Relaxed structures from a DFT study of the reaction Al(CH3)2* → AlCH3* + CH3* (decomposition of an adsorbed fragment; the group's CH3 moves to a surface In atom that is three or more bonds from its site, and its Al atom bonds to a surface N atom that is two bonds from its site) at two bonded surface atoms (In-H and N-Al(CH3)2) on otherwise clean InN(10-10)

They can include metastable forms and reference structures, such as a clean host or a free molecule. Learned potentials proposed many of the starting structures, and made any amorphous part.

A slab (AlC2H23In48N48), relaxed in r2SCAN+rVV10 with the first 48 atoms held:
122
Lattice="14.1508 0 0 0 11.4112 0 0 0 25" pbc="T T F"
H 0 5.147 6
H 3.538 5.147 6
H 7.075 5.147 6
H 10.613 5.147 6
H 0 10.852 6
H 3.538 10.852 6
H 7.075 10.852 6
H 10.613 10.852 6
H 0 2.487 6.701
H 3.538 2.487 6.701
H 7.075 2.487 6.701
H 10.613 2.487 6.701
H 0 8.193 6.701
H 3.538 8.193 6.701
H 7.075 8.193 6.701
H 10.613 8.193 6.701
In 0 0 7.658
In 3.538 0 7.658
In 7.075 0 7.658
In 10.613 0 7.658
N 0 2.165 7.658
N 3.538 2.165 7.658
N 7.075 2.165 7.658
N 10.613 2.165 7.658
In 0 5.706 7.658
In 3.538 5.706 7.658
In 7.075 5.706 7.658
In 10.613 5.706 7.658
N 0 7.87 7.658
N 3.538 7.87 7.658
N 7.075 7.87 7.658
N 10.613 7.87 7.658
In 1.769 2.853 8.68
In 5.307 2.853 8.68
In 8.844 2.853 8.68
In 12.382 2.853 8.68
N 1.769 5.018 8.68
N 5.307 5.018 8.68
N 8.844 5.018 8.68
N 12.382 5.018 8.68
In 1.769 8.558 8.68
In 5.307 8.558 8.68
In 8.844 8.558 8.68
In 12.382 8.558 8.68
N 1.769 10.723 8.68
N 5.307 10.723 8.68
N 8.844 10.723 8.68
N 12.382 10.723 8.68
N 1.783 2.139 10.71
N 5.307 2.128 10.699
N 8.83 2.139 10.71
N 12.382 2.129 10.702
In 1.773 5.651 10.738
In 5.307 5.666 10.725
In 8.84 5.651 10.738
In 12.382 5.657 10.733
N 1.771 7.831 10.703
N 5.307 7.842 10.704
N 8.842 7.831 10.703
N 12.382 7.836 10.704
In 1.768 11.37 10.734
In 5.306 11.362 10.735
In 8.844 11.37 10.734
In 12.382 11.361 10.736
In 0.003 2.843 11.693
In 3.561 2.841 11.724
In 7.052 2.841 11.725
In 10.609 2.843 11.694
In 0.002 8.55 11.696
In 3.535 8.556 11.697
In 7.078 8.556 11.697
In 10.611 8.551 11.696
N 0 4.997 11.757
N 3.553 4.998 11.767
N 7.06 4.998 11.767
N 10.613 4.996 11.757
N 0.001 10.703 11.762
N 3.536 10.707 11.762
N 7.077 10.708 11.762
N 10.612 10.704 11.762
N 3.563 2.133 13.793
N 7.049 2.134 13.796
N 10.616 2.108 13.777
N 14.146 2.107 13.776
N 0.003 7.818 13.779
N 3.544 7.814 13.782
N 7.07 7.815 13.781
N 10.611 7.818 13.779
In 3.534 5.657 13.853
In 7.081 5.657 13.852
In 10.616 5.663 13.87
In 14.148 5.662 13.871
In 3.527 11.383 13.871
In 7.085 11.384 13.873
In 10.617 11.364 13.879
In 14.146 11.364 13.879
In 1.771 2.978 14.538
In 8.842 2.981 14.539
In 12.382 2.996 14.546
In 5.307 8.726 14.536
In 8.841 8.7 14.549
In 12.382 8.695 14.549
In 1.773 8.699 14.551
In 5.305 2.812 14.824
N 1.77 5.002 14.784
N 5.308 5.016 14.84
N 8.845 5.005 14.786
N 12.382 5.017 14.816
N 1.768 10.721 14.815
N 5.306 10.745 14.801
N 8.845 10.722 14.815
N 12.382 10.715 14.822
H 5.287 2.939 16.653
Al 5.305 4.973 16.713
H 7.883 5.028 17.148
H 2.727 5.099 17.133
C 3.639 5.445 17.623
C 6.975 5.371 17.647
H 3.568 6.541 17.671
H 7.072 6.462 17.748
H 6.962 4.978 18.668
H 3.636 5.1 18.662

A slab (AlC2H23In48N48), relaxed in r2SCAN+rVV10 with the first 48 atoms held:
122
Lattice="14.1508 0 0 0 11.4112 0 0 0 25" pbc="T T F"
H 0 5.147 6
H 3.538 5.147 6
H 7.075 5.147 6
H 10.613 5.147 6
H 0 10.852 6
H 3.538 10.852 6
H 7.075 10.852 6
H 10.613 10.852 6
H 0 2.487 6.701
H 3.538 2.487 6.701
H 7.075 2.487 6.701
H 10.613 2.487 6.701
H 0 8.193 6.701
H 3.538 8.193 6.701
H 7.075 8.193 6.701
H 10.613 8.193 6.701
In 0 0 7.658
In 3.538 0 7.658
In 7.075 0 7.658
In 10.613 0 7.658
N 0 2.165 7.658
N 3.538 2.165 7.658
N 7.075 2.165 7.658
N 10.613 2.165 7.658
In 0 5.706 7.658
In 3.538 5.706 7.658
In 7.075 5.706 7.658
In 10.613 5.706 7.658
N 0 7.87 7.658
N 3.538 7.87 7.658
N 7.075 7.87 7.658
N 10.613 7.87 7.658
In 1.769 2.853 8.68
In 5.307 2.853 8.68
In 8.844 2.853 8.68
In 12.382 2.853 8.68
N 1.769 5.018 8.68
N 5.307 5.018 8.68
N 8.844 5.018 8.68
N 12.382 5.018 8.68
In 1.769 8.558 8.68
In 5.307 8.558 8.68
In 8.844 8.558 8.68
In 12.382 8.558 8.68
N 1.769 10.723 8.68
N 5.307 10.723 8.68
N 8.844 10.723 8.68
N 12.382 10.723 8.68
N 1.789 2.142 10.715
N 5.271 2.135 10.692
N 8.875 2.134 10.696
N 12.391 2.141 10.71
In 1.771 5.659 10.745
In 5.255 5.675 10.696
In 8.893 5.675 10.697
N 1.772 7.834 10.711
N 5.295 7.845 10.712
N 8.85 7.843 10.707
N 12.377 7.823 10.714
In 1.769 11.367 10.738
In 5.282 11.372 10.725
In 8.871 11.369 10.727
In 12.386 11.364 10.738
In 12.366 5.646 10.766
In 7.065 2.794 11.636
N 7.074 4.955 11.595
In 0.021 2.824 11.728
In 10.631 2.85 11.714
In -0.001 8.546 11.714
In 10.616 8.536 11.733
In 3.528 8.558 11.726
In 7.076 8.609 11.653
N 7.076 10.741 11.728
In 3.537 2.835 11.766
N 0.009 4.989 11.795
N 3.543 5.003 11.844
N 0.002 10.703 11.775
N 3.534 10.715 11.793
N 10.621 10.695 11.781
N 10.574 5.013 11.882
In 7.08 5.772 13.509
N 7.071 2.114 13.684
N 7.086 7.883 13.74
N 0.022 2.148 13.811
N 10.631 2.147 13.813
N 0.013 7.804 13.812
N 3.545 7.807 13.829
N 10.572 7.795 13.843
In 7.073 11.378 13.833
In 3.549 0.01 13.894
N 3.587 2.2 13.882
In 3.629 5.662 13.911
In 14.101 5.653 13.86
In 10.632 11.383 13.884
In 14.143 11.389 13.88
In 10.522 5.654 14.023
In 8.816 2.903 14.52
In 12.408 2.984 14.636
In 1.77 8.747 14.572
In 5.308 8.736 14.571
In 12.379 8.677 14.589
In 8.836 8.766 14.585
In 5.4 2.914 14.708
N 5.509 5.07 14.843
N 12.387 10.708 14.822
N 1.775 10.777 14.836
N 5.32 10.761 14.823
N 8.839 10.792 14.823
In 1.773 2.789 14.869
N 1.796 4.992 14.915
N 12.346 5.027 14.895
N 8.535 4.957 14.964
Al 6.95 4.928 16.117
C 1.753 5.533 16.297
H 1.775 6.638 16.311
H 6.625 3.226 16.423
H 0.838 5.241 16.823
H 2.61 5.207 16.898
H 7.086 7.078 17.486
C 6.975 6.015 17.734
H 6.052 5.919 18.311
H 7.807 5.76 18.396
